First-principles data

An O atom (bonded to 3 In at 2.06 to 2.13 Å) in non-crystalline InGaZnO4 (melt-quench model no. 4, without defects) was studied in LAK on r2SCAN geometries (remark: such values missed their lab check; a learned potential made the glass), where its quadrupole coupling C_Q of ¹⁷O equals 4.27 MHz.